DFT results

formula  functional  mean electron effective mass [m_e]
NaCl-type cesium fluoride  LDA  0.39